Calculations on a pair made of an antimony vacancy and a hydrogen interstitial in GaSb (gallium antimonide) (charge 0, Cs symmetry, atom: the defect's H, with 1 Ga as neighbours) with r²SCAN yield an on-site force constant (stiffest axis, with all other atoms held) of 12.2 eV/Å², an on-site force constant (middle axis, with all other atoms held) of 0.85 eV/Å², an on-site force constant (softest axis, with all other atoms held) of 0.83 eV/Å² and a harmonic zero-point energy with H less that with D of 50 meV.